Computed values

* Sr8AsN4 [C2/m]: r2SCAN+rVV10 bulk modulus 35 GPa